Calculated properties

PBEsol gives the (10-11) face of C₄Si (R-3m) (9.5 Å thick layer) an average distance from each atom to its closest neighbor of 1.575 Å, an extent of the slab's atomic coordinates along the surface normal of 9.778 Å and a shortest interatomic distance d_min of 1.338 Å.
PBEsol predicts that the (11-20) face of Co₂NiSi₆ (P-3m1) (3.8 Å thick layer) has an average distance from each atom to its closest neighbor of 2.271 Å, an extent of the slab's atomic coordinates along the surface normal of 2.083 Å and a shortest interatomic distance d_min of 2.251 Å.
PBE gives the (11-20) surface of InGaP2 (R-3m) (3.8 Å film) an average distance from each atom to its closest neighbor of 2.393 Å, an extent of the slab's atomic coordinates along the surface normal of 2.153 Å and a shortest interatomic distance d_min of 2.339 Å.
PBEsol gives the (100) surface of Cd5Se2Te3 (I-4m2) (6.7 Å film) an average distance from each atom to its closest neighbor of 2.671 Å, an extent of the slab's atomic coordinates along the surface normal of 5.012 Å and a shortest interatomic distance d_min of 2.598 Å.
PBE gives a (10-10) film of MnBi (about 11 Å thick, with P for the outermost Bi) an average distance from each atom to its closest neighbor of 2.715 Å, a geometric thickness (center to center of the outermost atoms) of 8.646 Å and a distance from a substituted site to the nearest host atom in the film of 2.564 Å.
PBEsol gives the (100) surface of Pd4S (P-421c) (7.7 Å film) an average distance from each atom to its closest neighbor of 2.245 Å, an extent of the slab's atomic coordinates along the surface normal of 6.878 Å and a shortest interatomic distance d_min of 2.172 Å.
PBEsol gives the (10-10) surface of Cs5RbCl6 (P-3m1) (4.2 Å film) an average distance from each atom to its closest neighbor of 3.138 Å, an extent of the slab's atomic coordinates along the surface normal of 7.378 Å and a shortest interatomic distance d_min of 3.076 Å.
PBEsol gives the (11-20) face of Zr₂CN (R-3m) (9.8 Å thick layer) an average distance from each atom to its closest neighbor of 2.216 Å, an extent of the slab's atomic coordinates along the surface normal of 8.103 Å and a shortest interatomic distance d_min of 2.168 Å.
PBE predicts that the (100) face of YSc₅N₆ (C2/m) (9.7 Å thick layer) has an average distance from each atom to its closest neighbor of 2.119 Å, an extent of the slab's atomic coordinates along the surface normal of 8.156 Å and a shortest interatomic distance d_min of 2.013 Å.
PBEsol predicts that the (11-20) surface of In2PSb (R3m) (8.8 Å film) has an average distance from each atom to its closest neighbor of 2.603 Å, an extent of the slab's atomic coordinates along the surface normal of 7.689 Å and a shortest interatomic distance d_min of 2.525 Å.
PBE predicts that the (010) surface of Ga3InN4 (Cm) (8.3 Å film) has an average distance from each atom to its closest neighbor of 1.947 Å, an extent of the slab's atomic coordinates along the surface normal of 6.945 Å and a shortest interatomic distance d_min of 1.857 Å.
r2SCAN+D3(BJ) gives a sheet of YCI (C2/m) (1 layer) an average distance from each atom to its closest neighbor of 2.251 Å, a geometric thickness (center to center of the outermost atoms) of 6.956 Å, a lattice parameter a of 3.890 Å and a cell parameter along the b axis of 7.253 Å.